{"compound": "defect complex of an oxygen vacancy and an added hydrogen atom near the a-HfO2/a-SiO2 heterointerface", "system": "2.0 angstroms inside the HfO2 (amorphous) from interface 1", "method": "r2SCAN", "remark": "one site in one model; the defect moves or rebonds away from this site; a lower structure may be missing; the passivant doesn't stay bonded at the defect; a nearby site is lower; a lower state of another sort isn't counted; includes a wider rearrangement of the stack; not checked against measurements", "energy required to remove the H atom to a free atom, with the Fermi level at the VBM of amorphous HfO2 [eV]": 3.75}
{"compound": "monoclinic HfO2", "space_group": "P21/c", "system": "S on O's site next to Ta on Hf's site, charge -1, spin 1, on the O site with 3 Hf at a mean 2.08 Å, about C1 symmetry, nucleus: Hf with 6 O at 2.04 to 2.34 Å and 1 S at 2.37 Å, 4.41 Å from the atom with the most spin", "method": "r²SCAN on HSE06 geometries", "remark": "hardly checked against measurements for such a metal; the isotropic part lacks core polarization", "¹⁷⁷Hf Fermi contact hyperfine interaction [MHz]": 9.85, "¹⁷⁷Hf anisotropic hyperfine parameter b (A∥ = a + 2b) [MHz]": 0.56}
{"compound": "bond scission of adsorbed CHCCCHCHO that gives CHCCCHCO* and H* on rhodium (100)", "method": "rev-vdW-DF2", "transition-state C–H bond length for the bond being broken [Å]": 1.39, "magnitude of the TS imaginary frequency with the slab atoms held fixed [cm⁻¹]": 441, "net charge on the adsorbate at the saddle point (Bader partitioning) [e]": -0.86, "zero-point energy contribution to the forward activation barrier [eV]": -0.16}
{"compound": "C-type La2O3", "system": "Si(O) defect, growth conditions chosen to minimise the dopant's formation energy, chemical potentials of -0.56 eV (Si) and -5.41 eV (O) referenced to the elements", "method": "r²SCAN with HSE06 band edges", "remark": "an unsure finite-size correction; not checked against measurements", "E_form at the VBM (q = +6) [eV]": -16.07, "E_form at the VBM (q = +5) [eV]": -13.68, "E_form at the VBM (q = +4) [eV]": -10.77, "defect formation enthalpy with the Fermi energy at midgap [eV]": -1.37}
{"compound": "OH-terminated amorphous Al2O3 (7.2 OH nm⁻²)", "system": "C atom (in a molecule with no bond to the surface; bonded to H, N and 2 C; one of 2 alike) of intact adsorbed SiH3(NiPr2), coverage 0.90 × 10¹⁴ cm⁻²", "method": "PBEsol ΔSCF on r²SCAN+rVV10 geometries", "remark": "its lab check passed, but had no case like this; one small patch, and a learned potential made the glass; the surface is metastable, as it has a lower form", "C 1s core ionization energy (relative to the vacuum level of the surface with no adsorbate, calibrated using one experimental peak) [eV]": 290.90}
{"compound": "a shorted capacitor of polar (Pca21) Hf0.5Zr0.5O2 (001) between N-ended WN(0001) electrodes", "system": "8 cation planes thick, ordered alloy, NiAs-type WN strained to fit the film, abrupt single-domain model, polarization counted from cubic fluorite", "method": "PBEsol with a finer k-mesh on r²SCAN+rVV10 geometries", "remark": "the same calculation in HSE06 missed its lab check; the electrode is strained by up to 7.2%; the relaxation didn't fully converge; an electrode reconstructed", "electron SBH at the interface on the tail side of the polarization vector [eV]": 0.99, "Φn (P pointing toward the interface) [eV]": 2.78, "hole barrier Φh at the interface with positive bound polarization charge [eV]": 1.30}
{"compound": "MgSiO3 in non-crystalline form", "system": "reaction Si-O + H2 → Si-H + H-O of one molecule with one Si-O bond, at one 1.62 Å bond picked for a low product, with the attacked Si bonded to 4 O, and the leaving O to 1 Si and 2 Mg at angles of 91° and 170° to the bond, with the molecule beside it, before it reacts", "method": "r²SCAN+rVV10", "remark": "a learned potential made the glass; other bonds change too", "d(Si–O) between the attacked and leaving atoms [Å]": 1.64, "separation between the Si under attack and the incoming molecule's attacking H [Å]": 3.63, "distance d(H–H) between the molecule's attacking atom and the atom being transferred [Å]": 0.75, "distance between the leaving-group oxygen and the transferring hydrogen [Å]": 2.16}
{"compound": "Ge(100)-p(2×2) (clean, buckled dimers)", "system": "band of the antisymmetric C-H stretch of CH3 bonded to N (the lower in wavenumber of 2 such; one mode per cell) at the reacting site after the step Hf(NEtMe)4 → Hf(NEtMe)3* + NEtMe*, simulation cell of 1.3 nm²", "method": "PBEsol", "remark": "not checked against measurements; another conformer than in r2SCAN+rVV10; the product may have lower forms", "infrared band strength per cell for out-of-plane polarisation [km/mol]": 0.4}
{"compound": "β-Si3N4(0001) covered with NH2 (6.0 nm⁻²) and NH (6.0 nm⁻²)", "system": "band of the Si-N stretch of NH2 bonded to Si (2 modes per cell) at the reacting site before the step N-H* + SiH3(NiPr2) → N-SiH3* + HNiPr2, simulation cell of 1.5 nm²", "method": "rev-vdW-DF2", "remark": "such values missed their lab check in r2SCAN+rVV10", "intensity-weighted ⟨ν̃_harm⟩ [cm⁻¹]": 811}
{"compound": "Sc-Al compound ScAl", "space_group": "Pm-3m", "system": "vacancy-mediated migration of tin, substitutional on the Al site, paired with V_Al", "method": "optB86b-vdW on r²SCAN geometries", "remark": "not checked against measurements", "solute–vacancy binding energy (positive = attractive) [eV]": 0.17}
{"compound": "a single Al adatom on bare WC(0001), ending in W", "method": "r²SCAN+rVV10", "d_min(adatom–W) at the lowest-energy adsorption site [Å]": 2.60, "height above the topmost atom of the clean surface at the most stable adsorption site [Å]": 2.10, "Bader charge q in the most favorable site [e]": 0.61, "absolute value of the Hirshfeld-projected spin moment on the adatom, most stable site [Bohr magnetons]": 0.76}
{"compound": "WO3 in non-crystalline form", "system": "reaction W-O + NH3 → W-NH2 + H-O of one molecule with one W-O bond, chosen W–O bond of 1.69 Å (attacked W: 6 O neighbours, leaving O: 1 W neighbours)", "method": "transition-state theory on r²SCAN+rVV10", "remark": "not checked against measurements; a learned potential made the glass; other bonds change too; its cells are open ones, with large voids; may be several orders of magnitude too high; the search is unsure in glasses with a metal; the attacked bond doesn't fully break; no tunnelling or back reaction", "log10 of the reaction rate per bond in s⁻¹ at 25 °C, in equilibrium with the gas at 1 bar": -22.3}